Crystal & System & Method & Remark & Result \\
\hline
a-InGaZnO (In:Ga:Zn = 1:4:1) & O atom (neighbours Ga at 1.82 Å (which has 4 O), Ga at 1.90 Å (5 O), Ga at 1.96 Å (5 O); 2.24 Å from the defect) at an O vacancy holding one H (charge +1; as H on metal; the missing O was bonded to 1 In and 3 Ga; nearest metals Ga at 1.9 Å, Ga at 2.1 Å, Ga at 2.5 Å, In at 2.5 Å and Ga at 3.2 Å) & r²SCAN & such values missed their lab check; a learned potential made the glass & C_Q (e²qQ/h) of ¹⁷O 4.64 MHz; quadrupolar asymmetry 0.51 \\
amorphous ternary oxide containing indium and zinc in a mole ratio of 1 to 1 & O atom (bonded to 3 In and 1 Zn; 3.94 Å from the defect) at an O vacancy holding one H (charge -1; as H on metal; the missing O was bonded to 1 In and 2 Zn; nearest metals Zn at 1.7 Å, Zn at 1.9 Å, In at 2.1 Å, Zn at 3.3 Å and Zn at 3.5 Å) & LAK on r2SCAN geometries & such values missed their lab check; a learned potential made the glass; it may ionize in a larger cell; metals trap two of the electrons, and in HSE06 such forms are almost never as stable as charge +1 & C_Q (e²qQ/h) of ¹⁷O -1.29 MHz \\
amorphous Ga2O3 & O atom (bonded to 3 Ga; 2.82 Å from the defect) at interstitial H (charge -1; as a hydroxyl; nearest metals Ga at 2.4 Å, Ga at 2.5 Å, Ga at 2.6 Å, Ga at 2.6 Å and Ga at 2.9 Å) & HSE06 on r2SCAN geometries & such values missed their lab check; a learned potential made the glass; metals trap two of the electrons; includes a lasting rearrangement of the glass & C_Q (e²qQ/h) of ¹⁷O 5.43 MHz \\
amorphous ternary oxide containing gallium and zinc in a mole ratio of 5 to 1 & O atom (bonded to 2 Ga and 1 Zn; 2.90 Å from the defect) at an O vacancy (charge +2; the missing O was bonded to 3 Ga; nearest metals Ga at 1.9 Å, Ga at 2.6 Å, Ga at 2.8 Å, Ga at 3.0 Å and Ga at 3.0 Å) & r²SCAN & such values missed their lab check; a learned potential made the glass; includes a lasting rearrangement of the glass; the sign means little, as η is near 1 & C_Q (e²qQ/h) of ¹⁷O 5.23 MHz; quadrupolar asymmetry 0.96 \\
a-InGaZnO (In:Ga:Zn = 2:1:2) & O atom (neighbours Zn at 1.89 Å (which has 3 O), In at 2.05 Å (5 O), In at 2.13 Å (5 O); H at 2.23 Å; 1.83 Å from the defect) at an O vacancy with one H 3.5 Å away (charge -1; as H on metal; the missing O was bonded to 1 In, 1 Ga and 1 Zn; the metals nearest to the vacant site are Zn at 1.7 Å, In at 1.9 Å, In at 2.4 Å, Zn at 3.3 Å and In at 3.4 Å) & r²SCAN & such values missed their lab check; a learned potential made the glass; it may ionize in a larger cell; metals trap two of the electrons, and in HSE06 such forms are almost never as stable as charge +1 & C_Q (e²qQ/h) of ¹⁷O 3.14 MHz; quadrupolar asymmetry 0.42 \\
amorphous Ga-Zn oxide (Ga:Zn = 1:2) & O atom (bonded to 2 Ga and 1 Zn at 1.80 to 2.02 Å), defect-free, quenched sample 4 & LAK on r2SCAN geometries & such values missed their lab check; a learned potential made the glass & C_Q (e²qQ/h) of ¹⁷O 4.68 MHz \\
amorphous In-Ga-Zn oxide (In:Ga:Zn = 1:3:2) & O atom (bonded to 1 In and 2 Ga at 1.83 to 2.12 Å), defect-free, quenched sample 8 & LAK on r2SCAN geometries & such values missed their lab check; a learned potential made the glass & C_Q (e²qQ/h) of ¹⁷O 4.56 MHz \\
a-InGaZnO (In:Ga:Zn = 3:2:1) & O atom (bonded to 2 In, 1 Ga and 1 Zn at 2.07 to 2.16 Å), pristine structure from quench run 3 & LAK on r2SCAN geometries & such values missed their lab check; a learned potential made the glass & C_Q (e²qQ/h) of ¹⁷O 2.48 MHz \\
a-InGaZnO (In:Ga:Zn = 1:1:2) & O atom (bonded to 3 In and 1 Ga; 3.69 Å from the defect) at interstitial H (charge -1; as H on metal; nearest metals Ga at 1.7 Å, Zn at 2.2 Å, In at 2.2 Å, Zn at 2.8 Å and In at 3.1 Å) & r²SCAN & such values missed their lab check; a learned potential made the glass; usually not the lowest form at this charge & C_Q (e²qQ/h) of ¹⁷O 1.69 MHz; quadrupolar asymmetry 0.77 \\
amorphous ternary oxide containing indium and gallium in a mole ratio of 2 to 1 & O atom (bonded to 2 In and 1 Ga at 1.81 to 2.28 Å), pristine structure from quench run 8 & r2SCAN with semicore states & such values missed their lab check; a learned potential made the glass & C_Q (e²qQ/h) of ¹⁷O 5.02 MHz \\
amorphous ternary oxide containing gallium and zinc in a mole ratio of 1 to 1 & O atom (bonded to 2 Ga and 1 Zn; 3.71 Å from the defect) at interstitial H (charge -1; as a hydroxyl; nearest metals Zn at 2.2 Å, Zn at 2.3 Å, Ga at 2.4 Å, Ga at 2.5 Å and Zn at 2.6 Å) & LAK on r2SCAN geometries & such values missed their lab check; a learned potential made the glass; metals trap two of the electrons; includes a lasting rearrangement of the glass & C_Q (e²qQ/h) of ¹⁷O 5.80 MHz \\
amorphous ternary oxide containing indium and zinc in a mole ratio of 1 to 2 & O atom (bonded to 1 In and 3 Zn at 1.95 to 2.12 Å), pristine structure from quench run 3 & LAK on r2SCAN geometries & such values missed their lab check; a learned potential made the glass & C_Q (e²qQ/h) of ¹⁷O -2.09 MHz \\
amorphous In-Ga-Zn oxide (In:Ga:Zn = 2:3:1) & O atom (bonded to 1 In and 3 Ga; 2.92 Å from the defect) at an O vacancy (charge 0; the missing O was bonded to 1 In, 1 Ga and 2 Zn; nearest metals Ga at 1.3 Å, Zn at 1.8 Å, Zn at 1.9 Å, In at 2.4 Å and In at 3.3 Å) & HSE06 on r2SCAN geometries & such values missed their lab check; a learned potential made the glass & C_Q (e²qQ/h) of ¹⁷O -2.56 MHz \\
melt-quenched amorphous InGaZnO4 (quench rate 3 K/ps) & O atom (neighbours Ga at 1.81 Å (which has 4 O), Zn at 1.88 Å (4 O), In at 2.10 Å (5 O); 3.72 Å from the defect) at an O vacancy with one H 3.6 Å away (charge -1; as H on metal; the missing O was bonded to 2 In and 1 Zn; the metals nearest to the vacant site are Zn at 1.4 Å, Ga at 1.5 Å, In at 2.4 Å, Zn at 2.9 Å and Zn at 3.5 Å) & r²SCAN & such values missed their lab check; a learned potential made the glass; metals trap two of the electrons, and in HSE06 such forms are almost never as stable as charge +1 & C_Q (e²qQ/h) of ¹⁷O 5.51 MHz; quadrupolar asymmetry 0.39 \\
amorphous In-Ga oxide (In:Ga = 1:1) & O atom (bonded to 2 In and 1 Ga; 3.97 Å from the defect) at interstitial H (charge -1; as a hydroxyl; nearest metals Ga at 2.3 Å, Ga at 2.5 Å, In at 2.6 Å, Ga at 2.6 Å and In at 2.9 Å) & r²SCAN & such values missed their lab check; a learned potential made the glass; metals trap two of the electrons, and in HSE06 such forms are almost never as stable as charge +1; includes a lasting rearrangement of the glass & C_Q (e²qQ/h) of ¹⁷O 7.08 MHz; quadrupolar asymmetry 0.27 \\
amorphous ternary oxide containing indium and zinc in a mole ratio of 2 to 1 & O atom (bonded to 4 In at 2.14 to 2.25 Å), pristine structure from quench run 5 & r2SCAN with semicore states & such values missed their lab check; a learned potential made the glass & C_Q (e²qQ/h) of ¹⁷O -2.28 MHz \\